Calculated properties

low-density amorphous InGaZnO4 (4.75 g/cm³), O atom (bonded to 1 In, 1 Ga and 1 Zn; 2.41 Å from the defect) at an O vacancy (charge +2; the missing O was bonded to 1 In and 2 Ga; nearest metals Ga at 1.9 Å, Ga at 2.0 Å, In at 2.4 Å, Ga at 3.3 Å and Ga at 3.5 Å) / HSE06 on r²SCAN geometries (remark: such values missed their lab check; a learned potential made the glass) / quadrupole coupling C_Q of ¹⁷O 4.37 MHz